ωB97M-V//PBE0-D3(BJ) gives gaseous Fe(acac)3 (acac: acetylacetonato) (remark: a ground state's spin is unsure) a multiplicity of the most stable spin state of 6. rev-vdW-DF2 predicts that Co/Si-terminated CoSi(100) with one Si atom 0.6 Å below the surface replaced by Ge (remark: this method missed its lab check on pure metals; the clean slab may be magnetic) has a substitutional formation energy E_form (Ge supplied by solid germanium, Si removed to solid silicon) of 0.51 eV.